First-principles data

compound; case; method; remark; log10 of an upper bound on the high-pressure rate constant in s⁻¹ (200 °C); log10 of an upper bound on the high-pressure rate constant in s⁻¹ (300 °C); log10 of an upper bound on the high-pressure rate constant in s⁻¹ (400 °C)
gas-phase reaction Cu(acac)(PMe3) → Cu(acac) + PMe3; acac: acetylacetonato; a collision-limit estimate on ωB97M(2)//PBE0-D3(BJ); not checked against measurements; -3.1; 0.6; 3.1